Simulation summary

With r2SCAN, we obtain for ordered Sr0.8Ca0.2O(3 1 0) (space group I4/m, No. 87) a surface formation energy of 0.6 J m⁻². With r2SCAN+rVV10, we obtain for Nd2Pd3Sb4 (space group Pnma) a crystal density of 8.60 g/cc, a decomposition energy (negative if stable) of 70 meV per atom and an electronic density of states at the Fermi level N(EF) of 0.46 per eV per atom.